Task: estimate the scalar-relativistic LDA result for a pair of neutral N and Xe atoms in vacuum (lowest-energy electronic solution found, head-on encounter, energy as ECM) (remark: not checked against measurements).
Answer: apsis of the collision at 1 eV 2.039 Å, apsis of the collision at 3 eV 1.640 Å, apsis of the collision at 10 eV 1.399 Å, apsis of the collision at 30 eV 1.180 Å, apsis of the collision at 100 eV 0.926 Å and apsis of the collision at 300 eV 0.679 Å

Task: estimate the HSE06 on r²SCAN+rVV10 geometries result for wurtzite AlN with Y on 33.3% of the cation sites ((0001) film at -3% biaxial strain, one quasi-random Al32Y16N48 cell) (remark: this method missed its lab check).
Answer: calculated E_gap (counting any defect levels) 3.98 eV

Task: estimate the rev-vdW-DF2//r²SCAN+rVV10 result for the reaction Cl* + H* → HCl(g) (recombinative desorption) at the two atoms of one dimer (Ge-Cl and Ge-H) on Si(001) 2×1 surface with the first layer replaced by Ge, without co-adsorbates (2.36 nm² simulation cell) (remark: not checked against measurements).
Answer: energy change of reaction, final state = separated products 1.66 eV, ΔEr to the adsorbed product state, prior to desorption 1.37 eV and desorption energy of the gaseous product 0.28 eV

Task: estimate the r²SCAN+rVV10 on rescaled rev-vdW-DF2 geometries result for a layer of atomic H on the Si-terminated tetragonal MoSi2(112) surface (hydrogen coverage 9.7 nm⁻²) (remark: the same calculation in rev-vdW-DF2 missed its lab check on pure metals).
Answer: mean adsorption energy per H atom (H taken from gaseous ½ H2, negative if exothermic) -0.43 eV

Task: estimate the DFT-HSE06 result for a P dopant on an O site in periclase (magnesium monoxide) (charge +2, spin 1/2, about C2 symmetry, nucleus: P with 1 O at 1.74 Å and 4 Mg at 2.24 to 2.41 Å, part of the defect and with the most spin) (remark: this charge is never the stable one; the isotropic part lacks core polarization).
Answer: A_iso(³¹P) 81.2 MHz and anisotropic part of the ³¹P hyperfine tensor, (A∥ − a_iso)/2 264 MHz

Q: What does HSE06 on r²SCAN geometries give for an In atom (with a share of the trapped electrons; neighbours O at 2.10, 2.24 and 2.25 Å; nearest metal Zn at 3.02 Å; 3.65 Å from the defect) at interstitial H (charge -1; as a hydroxyl; nearest metals Zn at 2.2 Å, Zn at 2.3 Å, In at 2.5 Å, In at 2.6 Å and In at 2.7 Å) in a-InGaZnO4 (cooling rate 270 K/ps) (remark: such values missed their lab check, which had only other elements; a learned potential made the glass; metals trap two of the electrons, and in HSE06 such forms are almost never as stable as charge +1; includes a lasting rearrangement of the glass)?
A: The indium-115 quadrupolar coupling C_Q is -373 MHz and the electric-field-gradient (EFG) asymmetry η is 0.13.

Task: estimate the ωB97M-V//ωB97X-D3(BJ) result for gaseous Mn(CO)4 (name: tetracarbonylmanganese).
Answer: Mn 3d contribution to the orbital occupied by the extra electron at the optimized anion geometry 42 %, C 2p contribution to the orbital occupied by the extra electron at the optimized anion geometry 30 %, O 2p contribution to the orbital occupied by the extra electron at the optimized anion geometry 14 %, C 2s contribution to the orbital occupied by the extra electron at the optimized anion geometry 5 %, weight of the relaxed anion's excess-electron orbital outside the span of the occupied free-atom shells 5 % and root-mean-square orbital radius r_rms of the excess electron (relaxed anion) 1.8 Å

Task: estimate the DFT-r2SCAN result for polar orthorhombic (Pca21) HfO2 with Se on 6.25% of the anion sites (stress-free, Hf32O60Se4 cell) (remark: not checked against measurements).
Answer: cell parameter a 5.312 Å, cell parameter b 5.135 Å and unit-cell dimension along the c axis 5.128 Å

Task: estimate the PBEsol on HSE06 geometries result for a Si monovacancy next to an O dopant on a C site in 3C-carborundum (F-43m) (3C polytype, 0 charge state, S = 1, approximately C_3v symmetry).
Answer: N↑ − N↓ summed over all C atoms 1.84 electrons, N↑ − N↓ summed over all O atoms 0.00 electrons and N↑ − N↓ summed over all Si atoms 0.15 electrons

Q: What does r²SCAN+rVV10 give for SiMe3(OEt) adsorbed on bare α-MoO3(010) (coverage 0.77 per nm², intact) (remark: the gap nearly closes, so it's sensitive to the cell and method; at best metastable, as a reacted form is lower in r2SCAN+rVV10)?
A: The sum of the net atomic Bader charges over the adsorbate is 0.05 e and the vacuum level shift ΔE_vac due to adsorption is -0.20 eV.

Task: estimate the ωB97M-V/SMD//B3LYP-D4 result for the third transition state of H3PO4 attack on the silicon nitride model cluster Si(NH2)3-NHSi(NH2)3 in aqueous solution (Si–N cleavage pathway) (3 further explicit waters, etchant at 1 mol/L, associative path; at this point: Si-N breaks).
Answer: Wiberg bond index (WBI) for the Si-N bond to the departing group 0.13, central Si atomic charge (IAO) 1.77 e and IAO charge q(N) of the leaving atom -1.00 e

Q: What does r²SCAN molecular dynamics give for a recoil event initiated on the oxygen sublattice of HfO2 (hafnium(IV) oxide) (monoclinic baddeleyite structure, axes a < b < c, β = 99°, bonded to 3 Hf, 192-atom cell at 0 K, kicked along [-1 -0.35 0.36], 68° from pointing at a bonded neighbour, on a line that passes 0.8 Å from the Hf atom 3.5 Å ahead) (remark: not checked against measurements)?
A: The stored defect energy after relaxation (35.7 eV PKA) is 5.06 eV.

Q: What does RPBE give for magnesium at the (11-21)[1-100] symmetric tilt grain boundary in hcp ruthenium (one solute per 0.84 nm² of boundary area) (remark: only its sign in r2SCAN was checked against measurements)?
A: The ΔW_sep per solute atom (Rice-Wang), solute at the most stable site of either fracture surface, negative for embrittlement is -1.53 eV.

Q: What does rev-vdW-DF2 give for the surface reaction MoCl4(ads) + AlH3(ads) → AlH3Cl(ads) + MoCl3(ads) on Mo(110) (remark: this method puts whole depositions too far uphill; a bond is so stretched that an adsorbate may be little more than its pieces)?
A: The reaction energy E_rxn, non-interacting separate adsorbates is 0.73 eV.

Q: What does ωB97M-V//ωB97X-D3(BJ) give for the gas-phase dissociative electron attachment e⁻ + ReBr2 → ReBr + Br⁻ (remark: not checked against measurements; a ground state's spin is unsure)?
A: The 0 K thermochemical threshold energy is 0.80 eV.

Task: estimate the DFT-HSE06 result for interstitial molecular H2 in amorphous In-Ga-Zn-O with In:Ga:Zn of 5:1:3 (n-type limit with EF at the CBM, vs. H2 gas) (remark: a learned potential made the glass; not checked against measurements).
Answer: standard deviation of the formation energy across sites next to voids where H2 remains intact (q = 0) 0.15 eV